First-principles data

Calculations on a Cl atom (bonded to Zr; accepting 2 H bonds from O; one of 4 alike) of intact adsorbed ZrCl4 on β-Si<sub>3</sub>N<sub>4</sub> (0001) with surface densities of 6.0 nm⁻² for OH and 6.0 nm⁻² for NH (adsorbed at a surface density of 0.67 × 10¹⁴ per cm²) with r2SCAN+rVV10 (remark: the surface is metastable, as it has a lower form; a bond of the surface opens) yield an internuclear distance of the chlorine-zirconium bond of 2.53 Å, a shortest d(H···A) of the accepted O–H···A hydrogen bonds of 2.13 Å and a z − z(top heavy atom of the adsorbate-free surface) of 1.8 Å.
With r²SCAN, we obtain for (Li, Sc) co-doped layered hexagonal ZnO with 8.33% Li and 8.33% Sc on the cation sites, layers held flat (fully relaxed, single Zn<sub>40</sub>Li<sub>4</sub>Sc<sub>4</sub>O<sub>48</sub> SQS) (remark: not checked against measurements) an energy relative to the wurtzite phase of 56.5 meV per formula unit.
Calculations on the Cu–Y complex (Cu<sub>i</sub>–Y<sub>Hf</sub>) in baddeleyite-type hafnia (charge -1, spin 1/2, about C1 symmetry, nucleus: O with 4 Hf at 2.10 to 2.32 Å and 1 Cu at 2.19 Å, 2.19 Å from the atom with the most spin) with r2SCAN on HSE06 geometries (remark: this charge is never the stable one) yield a ¹⁷O quadrupole coupling constant of 1.36 MHz and a Voronoi spin population of the atom of 0.076 electrons.
With LAK on r2SCAN geometries, we obtain for an O atom (neighbours Zn at 1.91 Å (which has 4 O), In at 2.06 Å (5 O), In at 2.14 Å (4 O); 3.15 Å from the defect) at an O vacancy (charge 0; the missing O was bonded to 1 In and 3 Zn; nearest metals In at 1.4 Å, Zn at 1.9 Å, Zn at 2.0 Å, Zn at 2.2 Å and Zn at 3.2 Å) in amorphous InGaZnO_x (In/Ga/Zn molar ratio 2/1/3) (remark: such values missed their lab check; a learned potential made the glass) a ¹⁷O quadrupolar coupling constant C_Q of 4.53 MHz and an EFG asymmetry parameter η of 0.41.
Calculations on the band of the umbrella of CH3 bonded to C (one mode per cell) at the reacting site after the step Pt(MeCp)Me3 → Pt(MeCp)Me2* + Me* on bare (110)-oriented Mo (1.1 nm² supercell) with r2SCAN+rVV10 (remark: such values missed their lab check in r2SCAN+rVV10; other bonds also changed, which the equation doesn't show; the product may have lower forms) yield a harmonic frequency ω of 1379 cm^-1 and a harmonic wavenumber with deuterium substituted for hydrogen of 1072 cm^-1.
With r²SCAN, we obtain for vacancy-assisted Hf migration in ScAl (Pm-3m) (substituting for Sc, as a complex with a vacant Sc site) (remark: this method missed its lab check; the whole cell distorts, so it may depend on the cell's size) an activation energy of diffusion at a fixed vacancy concentration of 1.66 eV.
With LAK on r2SCAN geometries, we obtain for a Zn atom (bonded to 5 O; 3.62 Å from the defect) at interstitial H (charge +1; as a hydroxyl; nearest metals Ga at 2.5 Å, Ga at 2.6 Å, Ga at 2.7 Å, Zn at 2.9 Å and Ga at 2.9 Å) in amorphous Ga-Zn-O with Ga:Zn = 2:1 (remark: such values missed their lab check; a learned potential made the glass; includes a lasting rearrangement of the glass; the sign means little, as η is near 1) a ⁶⁷Zn quadrupole coupling constant (C_Q) of -25.9 MHz.
With G0W0@ωB97X-D3(BJ)//ωB97X-D3(BJ), we obtain for gaseous Ir(Me-amd)(CO) (name: carbonyl(N,N'-dimethylacetamidinato)iridium) (remark: not checked against measurements) an ionisation energy of occupied level 19, counted from the highest, degenerate levels grouped of 23.4 eV, an ionisation energy of occupied level 20, counted from the highest, degenerate levels grouped of 24.2 eV, an ionisation energy of occupied level 21, counted from the highest, degenerate levels grouped of 26.9 eV, an ionisation energy of occupied level 22, counted from the highest, degenerate levels grouped of 29.6 eV and an ionisation energy of occupied level 23, counted from the highest, degenerate levels grouped of 33.3 eV.